First-principles data

- orthorhombic Ge2Si2C (Imm2): PET-OMat-S (machine-learned potential) compression modulus 98 GPa
- trigonal Mg3Hg3S4Se2 (P3m1): PBEsol compression modulus 55 GPa
- rhombohedral Ta3MoC4 (R-3m): PET-MAD-S 1.6 (machine-learned potential) compression modulus 265 GPa
- rhombohedral InGaAl2Sb4 (R3m): SevenNet-l3i5 (machine-learned potential) compression modulus 38 GPa
- trigonal Sb4TeSe3Cl4 (P3m1): rVV10 compression modulus 27 GPa
- orthorhombic Ca2MgRu2 (Immm): r2SCAN compression modulus 75 GPa
- tetragonal Zn6IrPt (P4/mmm): SevenNet-l3i5 (machine-learned potential) compression modulus 141 GPa
- tetragonal Ta5VAu2 (P-4m2): MACE-MPA-0 (machine-learned potential) compression modulus 198 GPa
- monoclinic La8Hg2Ag (C2/m): PET-MAD-S 1.6 (machine-learned potential) (remark: doubtful: it relaxed to a cell whose proportions differ from the given one's by over 8%) compression modulus 37 GPa
- orthorhombic Ta2Ag (Fmmm): PET-OMAD-S (machine-learned potential) compression modulus 166 GPa
- tetragonal ScSe4 (P4/mcc): r2SCAN compression modulus 41 GPa
- MoCo2Cu (I4/mmm): PBEsol compression modulus 263 GPa
- Cs2BaZn2Se4 (C2/m): PBEsol compression modulus 19 GPa
- orthorhombic Na3ClI2 (Imm2): MACE-MPA-0 (machine-learned potential) (remark: doubtful: it relaxed to a cell whose proportions differ from the given one's by over 8%) compression modulus 13 GPa
- orthorhombic LaRuMnSi2 (F222): MACE-MPA-0 (machine-learned potential) compression modulus 105 GPa
- rhombohedral rubidium niobate (RbNbO3) (R3m), on the lattice of KNbO3: PBEsol compression modulus 157 GPa
- trigonal Ga2AlAs2Bi (P3m1): PET-OMAD-S (machine-learned potential) compression modulus 53 GPa
- tetragonal Mn2FeInN (P4/mmm): SevenNet-l3i5 (machine-learned potential) compression modulus 217 GPa
- Y3CuAg2Ga3 (P-62m): PET-MAD-S 1.6 (machine-learned potential) compression modulus 80 GPa
- trigonal BaAl2Hf2O8 (P-3), on the lattice of BaAl2Ti2O8: SevenNet-l3i5 (machine-learned potential) compression modulus 93 GPa
- tetragonal Hf6CuAuAl4 (I4/mmm): HSE06 compression modulus 120 GPa
- orthorhombic Hf3Zr3Ta2N2 (Fmmm): PBEsol compression modulus 174 GPa
- orthorhombic LaIn2O4 (Cmcm): PBEsol compression modulus 136 GPa
- rhombohedral KBiZr2O6 (R3): PBEsol compression modulus 112 GPa
- AgSbSe (Pnma): PBEsol compression modulus 45 GPa
- hexagonal SnSSe (P6_3mc): r2SCAN+rVV10 compression modulus 35 GPa
- BaSrScRuO6 (F-43m): r2SCAN (remark: not the ground state) compression modulus 165 GPa
- tetragonal Mn3CoNi12 (P4/mmm): MEAM (force field) compression modulus 180 GPa
- orthorhombic Ti3TaC3 (Cmcm): GFN1-xTB (tight binding) compression modulus 239 GPa
- trigonal Nb2W4C3N3 (P3m1): PET-OMat-S (machine-learned potential) compression modulus 341 GPa
- tetragonal MnPd2PtNi4 (P4/mmm): LDA compression modulus 219 GPa
- cubic Pb7SnTe8 (Fm-3m): r2SCAN compression modulus 42 GPa